We ran r2SCAN meta-GGA on cubic gadolinium sesquioxide and found that its computed largest eigenvalue gap in the neighborhood of the Fermi level is 3.803 eV and its computed E_gap (HOMO-LUMO) is 3.803 eV. Measurements on it find a band gap of 5.3 eV (bixbyite). We ran HSE06 hybrid DFT on an indium-on-gold substitution (In_Au) in orthorhombic Ca₄AuGa₃ [Pmm2] (1 of 4 replaced) and found that its substitutional energy is 0.57 eV.